Simulation summary

Formula	Space group	System	Method	Remark	¹⁷O isotropic hyperfine coupling constant [MHz]	Anisotropic ¹⁷O hyperfine coupling constant b (A∥ = a + 2b) [MHz]
α-Al2O3	R-3c	Ca on Al's site next to Ge on Al's site, charge +1, spin 1/2, about C1 symmetry, nucleus: O with 3 Al at 1.86 to 1.94 Å, 1 O at 2.12 Å and 1 Ca at 2.14 Å, 2.12 Å from the atom with the most spin	r2SCAN on HSE06 geometries	in a test radical the isotropic part was over 25% off the all-electron value	-84.7	-68.0